DFT results

Ni2Ta6C3S6 in P-3m1 by r²SCAN+rVV10, from the Fermi surface → mean free-carrier plasma frequency ω_pl 1.72 eV
ThPtGe in P63mc by r²SCAN, from the Fermi surface → mean free-carrier plasma frequency ω_pl 1.77 eV
TiTaRe in I4mm by r²SCAN, from the Fermi surface → mean free-carrier plasma frequency ω_pl 5.09 eV
Hg₂AuGaO₄ in P2/m by r²SCAN, from the Fermi surface → mean free-carrier plasma frequency ω_pl 0.90 eV